Ti5Si3 (P63/mcm), Ti 2p core level, reference: titanium, in space group 194; r²SCAN; binding energy E_B (E_F = 0): 453.70 eV; XPS binding energy shift: -0.10 eV; initial-state contribution to the core-level shift: -0.18 eV; relaxation contribution to the binding energy shift: 0.08 eV
Tl6TeO6 (R-3), at 300 kelvin; r²SCAN; phonon thermal conductivity in the a direction inside one 100 nm grain: 0.56 W m⁻¹ K⁻¹; b-axis κ_ph within one 100 nm crystallite: 0.56 W m⁻¹ K⁻¹; lattice thermal conductivity along the c axis within a single 100 nm grain: 0.52 W m⁻¹ K⁻¹